Computed values

MgIn5 (space group P-62m) | GGA-PBE | mean density of states in a window of roughly ±0.2 eV centred on E_F 0.503 states/eV per atom
AuGaAl (space group P4mm) | GGA-PBEsol | mean density of states in a window of roughly ±0.2 eV centred on E_F 0.276 states/eV per atom | avg. Fermi velocity v_F 9.196 10⁵ m/s | modulus of rigidity (Hill average) 27.57 GPa | Hill-averaged Young's modulus 75.42 GPa | elastic stiffness c11 108.4 GPa | elastic stiffness c12 78.68 GPa
(11-20)-oriented TiTaC surface (space group R3m), 4.6 Å thick layer | GGA-PBE | mean density of states in a window of roughly ±0.2 eV centred on E_F 0.981 states/eV per atom
ε-Ag3Sn (space group Pmmn) | r²SCAN | mean density of states in a window of roughly ±0.2 eV centred on E_F 0.245 states/eV per atom